Computed values

| Crystal | Symmetry | Theory | Remark | Result |
|---|---|---|---|---|
| BaMgTiTe4 | I-4 | r2SCAN+rVV10 | - | total magnetic moment per atom 0.00 μ_B/atom |
| ZnBeO2 | P42/mmc | r2SCAN+rVV10 | - | total magnetic moment per atom 0.00 μ_B/atom |
| LiB2H7(114) surface | P4122 | r2SCAN meta-GGA | perhaps lowered by a distortion | surface formation energy 0.09 J/m^2 |
| MgSc2MoO6 | R3 | r2SCAN meta-GGA | - | G 82 GPa; Young modulus 214 GPa |